Simulation summary

crystal, space group, system, functional, p-orbital spin population in the atom's PAW sphere [electrons]
rutile SnO2, P42/mnm, "Ir on Sn's site, charge +2, spin 1/2, about D2h symmetry, nucleus: O with 1 Ir at 1.95 Å and 2 Sn at 2.11 to 2.16 Å, 1.95 Å from the atom with the most spin, mean of 4 alike", HSE06, 0.090
wurtzite AlN, P63mc, "Os on Al's site, charge +3, spin 1, about C3v symmetry, nucleus: N with 1 Os at 1.86 Å and 3 Al at 2.00 to 2.03 Å, 1.86 Å from the atom with the most spin, mean of 3 alike", HSE06, 0.084